DFT results

crystal & space group & case & functional & E_surf [J m⁻²] \\
\hline
BaCuF4 & Cmc21, No. 36 & (010)-oriented surface, F termination above F and Ba & DFT (r2SCAN) & 0.37 \\
B6GaO18Sr6Y & R-3, No. 148 & (11-20)-oriented surface, SrO termination above Sr & DFT (r2SCAN) & 1.03 \\
KScMo2O8 & P-3m1 & (0001) surface, ending in half a plane of KO2 over Mo & DFT (r2SCAN) & 0.24 \\
NaCl-type rhodium monohydride & - & (100)-oriented surface, RhH termination above RhH & DFT (r2SCAN) & 1.46 \\
NiPt & I41/amd, No. 141 & (101)-oriented surface, Ni termination above Pt & DFT (r2SCAN) & 2.04 \\
Cs3B6H12Se4Br & P63mc & (10-10) surface, ending in half a plane of H2Br2 over 2 H & DFT (r2SCAN) & 0.16 \\
ZrNiGe & Pnma & (101) surface, ending in Ge over Zr & DFT (r2SCAN) & 1.88 \\
Sr2CuTeO6 (strontium copper tellurate) & I4/m, No. 87 & (001)-oriented surface, a half-occupied layer of Sr termination above O & DFT (r2SCAN) & 1.25 \\
CuSiZr & Pnma, No. 62 & (101)-oriented surface, Zr2Si termination above Cu & DFT (r2SCAN) & 2.00 \\
InSc2Se & P63/mmc, No. 194 & (0001)-oriented surface, a half-occupied layer of Se termination above Sc & DFT (r2SCAN) & 1.32 \\
N2ScZr & P4/mmm, No. 123 & (110)-oriented surface, N2ScZr termination above N2ScZr & DFT (r2SCAN) & 1.50 \\
CoSiZr & Pnma, No. 62 & (101)-oriented surface, Zr2Si termination above Co & DFT (r2SCAN) & 1.95 \\
Ca4S5Y & I4/mmm, No. 139 & (101)-oriented surface, a half-occupied layer of S termination above Ca, S, Ca, S and Y & DFT (r2SCAN) & 1.11 \\
AsSc4Se4 & I4/m, No. 87 & (110)-oriented surface, a half-occupied layer of As termination above Sc & DFT (r2SCAN) & 0.99 \\
TiVN2 & P4/mmm & (100) surface, ending in half a plane of VN over TiN & DFT (r2SCAN) & 2.71 \\
C9H4FeN2O4 & P21/c, No. 14 & (001)-oriented surface, H (out of CH2) termination above N (out of CN), C (out of CH), H (out of CH), C (out of CN), N, CH (out of CH2) and C & r²SCAN+rVV10 & 0.43 \\
AuIn2 & Fm-3m, No. 225 & (100)-oriented surface, a half-occupied layer of Au termination above 2 In & DFT (r2SCAN) & 0.75 \\
Bi5SeY6 & C2/m, No. 12 & (010)-oriented surface, Y2Bi2 termination above Y2BiSe & r²SCAN+rVV10 & 1.18 \\
hexagonal manganese antimonide & - & (10-12)-oriented surface, Sb termination above 2 Mn & DFT (r2SCAN) & 0.70 \\
gamma-Cu3Sn & Fm-3m & (111) surface, ending in half a plane of Cu over Cu and Sn & DFT (r2SCAN) & 0.99 \\
CsNaMoO4·2H2O & P212121, No. 19 & (001)-oriented surface, Na termination above O & DFT (r2SCAN) & 0.32 \\
K8Na3Tl13 & R-3m & (0001) surface, ending in half a plane of Na over 3 Tl & DFT (r2SCAN) & 0.33 \\
F5SVZn & P-1, No. 2 & (010)-oriented surface, a half-occupied layer of V termination above 3 F & DFT (r2SCAN) & 0.41 \\
Nb2O7Sr3 & I4/mmm, No. 139 & (101)-oriented surface, a half-occupied layer of Sr termination above O, Sr and O & DFT (r2SCAN) & 1.10 \\